| Compound | Space group | Case | Functional | Result |
|---|---|---|---|---|
| MgFeSn6O8 | C2/m | no spin | r2SCAN+rVV10 | computed band gap 1.87 eV |
| RhAgCd2H2 | P4/mmm, no. 123 | - | DFT-r2SCAN | formation energy -0.07 eV per atom |
| Li3CrO4 | I-42m, no. 121 | bands: r2scan | constrained RPA (on r2SCAN's bands without spin) | repulsion U in the frontier d bands by constrained RPA 4.6 eV; Hund's coupling J in the frontier d bands by constrained RPA 0.42 eV; ratio U/W of the frontier d bands by constrained RPA 12.19; ratio of the cost of moving an electron between two ions to its orbitals' spread by hopping 10.19 |
| La2NiO3F2 | Cccm, no. 66 | - | DFT-PBE | largest atomic moment 1.42 μB; magnetisation 0.00 T; lead of parallel spins over the best other order -154 meV per magnetic atom |